C4H6N6O6 (P-1) was studied in r²SCAN+rVV10, where its mean C Bader volume equals 7.5 Å³, its mean H Bader volume equals 1.9 Å³, its mean O Bader volume equals 15.9 Å³ and its mean N Bader volume equals 10.6 Å³.

La4Pd3Sb8 (P-4m2) was studied in r²SCAN+rVV10, where its La 5d partial density of states at the Fermi level per eV per La atom equals 0.59, its La 4f partial density of states at the Fermi level per eV per La atom equals 0.12, its Pd 4d partial density of states at the Fermi level per eV per Pd atom equals 0.55, its Sb 5s partial density of states at the Fermi level per eV per Sb atom equals 0.028 and its Sb 5p partial density of states at the Fermi level per eV per Sb atom equals 0.56.